Calculated properties

rearranged form of amorphous Si3N4 with NH2 and NH, then modified (added HCl: 5.2 per nm²), recoil ejection of NH4 from the surface, kick along the outward normal to the group NH4 as a whole, which has no covalent bonds to the surface and whose N lies 1.01 Å below the highest atom, 1.16 nm² cell at 0 K, one trajectory after a recoil of 5.975 eV by r2SCAN molecular dynamics (remark: a learned potential made the glass) → magnetisation integrated within the NH4 group's atomic spheres at t = 6.73 fs 0.00 μ_B, magnetisation integrated within the NH4 group's atomic spheres at t = 13.57 fs 0.00 μ_B, magnetisation integrated within the NH4 group's atomic spheres at t = 20.3 fs 0.00 μ_B, magnetisation integrated within the NH4 group's atomic spheres at t = 26.74 fs 0.00 μ_B, magnetisation integrated within the NH4 group's atomic spheres at t = 34.7 fs 0.00 μ_B, magnetisation integrated within the NH4 group's atomic spheres at t = 42.68 fs 0.00 μ_B